1. C3 Mo1 Ti3 [Cmcm, #63], S in an interstitial position: r2SCAN (remark: with one C atom pushed out of its site) relaxation volume of one S interstitial 14.6 Å³
2. CdZn2S3 [Cmc21], (100) surface: r2SCAN specific surface energy 0.47 J/m^2